DFT results

[r2SCAN meta-GGA] Sr2Cu(PO4)2 (C2/m, no. 12): ratio of bulk modulus to shear modulus = 2.37, longitudinal sound velocity v_L = 5.47 km s⁻¹, S-wave velocity V_S = 2.84 km s⁻¹, mean sound velocity v_m = 3.18 km s⁻¹, Debye temperature θ_D = 391 K, κ_ph,min = 1.1 W/m-K
[r²SCAN+U] TbMnO4 (I41/amd, no. 141): separation of the two highest valence bands in the VBM spin channel = 0.10 eV
[r²SCAN+U] Na6NiO4 (Cc, no. 9): principal EFG component V_zz at the Ni site = -6.14 ×10²¹ V/m², EFG asymmetry (Ni) = 0.23, modulus of the nickel nuclear quadrupole coupling e²Qq/h = 24.1 MHz, highest NQR transition frequency for Ni = 12.1 MHz
[r2SCAN meta-GGA] KLiU2S5 (I4/mcm, no. 140): electron DOS effective mass = 5.5 mₑ, 300 K effective density of conduction-band states N_C = 3.2e+20 per cm³, energy offset of the next same-spin conduction band = 0.02 eV, m_h* = 7.0 mₑ, valence-band density-of-states effective mass = 4.4 mₑ, effective valence band density of states (300 K) = 2.3e+20 per cm³
[r2SCAN meta-GGA] Co3Ni13 (Amm2, no. 38): calculated energy gap = 0.00 eV
[r2SCAN meta-GGA] Ta3Al5 (Cmmm): elastic constant C11 = 253 GPa, elastic constant C12 = 83.9 GPa, elastic constant C13 = 144 GPa, elastic constant C22 = 228 GPa, elastic constant C23 = 119 GPa, elastic constant C33 = 199 GPa
[r2SCAN meta-GGA] Sc2PtAl8 (P4/mmm, no. 123): real part of the dielectric function at 633 nm = 6.1, imaginary permittivity ε″ at 633 nm = 26
[r²SCAN+rVV10] K3SbTe3 (P213, no. 198): heat of formation = -0.93 eV/atom
[r2SCAN meta-GGA] Na2Au3TlAs2 (R-3m, no. 166): per-atom electron population of the occupied Au(5d) states = 9.7, mean energy of the filled gold 5d states measured from the Fermi level = -4.28 eV, per-atom electron population of the occupied Tl(6s) states = 1.9, mean energy of the filled thallium 6s states measured from the Fermi level = -5.47 eV, per-atom electron population of the occupied Tl(6p) states = 1.2, mean energy of the filled thallium 6p states measured from the Fermi level = -2.97 eV
[r2SCAN meta-GGA] Ho(SeO3)Cl (Pnma, no. 62): electron DOS effective mass = 12 mₑ, 300 K effective density of conduction-band states N_C = 1e+21 per cm³, energy separation to the next conduction band = 0.00 eV, m_h* = 3.9 mₑ, valence-band density-of-states effective mass = 7.1 mₑ, effective valence band density of states (300 K) = 4.8e+20 per cm³
[r2SCAN meta-GGA] BaSrYNbO6 (F-43m): cell volume per atom = 14.8 Å3/atom
[r²SCAN+rVV10] AlO(OH) (Cmc21, no. 36): in-plane electron mass = 0.46 mₑ, electron DOS effective mass = 0.45 mₑ, 300 K effective density of conduction-band states N_C = 7.6e+18 per cm³, energy separation to the next conduction band = 3.51 eV, m_h* = 1.2 mₑ, hole eff. mass (in-plane) = 0.83 mₑ
[r2SCAN meta-GGA] In2S3 (R-3c): per-atom electron population of the occupied In(5s) states = 0.9, indium 5s band centre (filled states only, valence band top at zero) = -5.69 eV, per-atom electron population of the occupied In(5p) states = 1.5, per-atom electron population of the occupied S(3p) states = 4.7, sulfur 3p band centre (filled states only, valence band top at zero) = -1.99 eV
[r²SCAN+rVV10 shifted to the HSE06 gap] BNH3F3 (Pbca, no. 61): RI at 589 nm (along a) = 1.40, n_b(589 nm) = 1.39, refractive index along the c axis at 589 nm = 1.40
[r2SCAN meta-GGA] La6TeO12 (R-3, no. 148): electron DOS effective mass = 1.2 mₑ, 300 K effective density of conduction-band states N_C = 3.3e+19 per cm³, energy separation to the next conduction band = 1.09 eV, m_h* = 5.6 mₑ, valence-band density-of-states effective mass = 15 mₑ, effective valence band density of states (300 K) = 1.5e+21 per cm³
[r²SCAN+rVV10] CdBiSb (P-1, no. 2): real part of the dielectric function at 633 nm = -4.5, imaginary permittivity ε″ at 633 nm = 32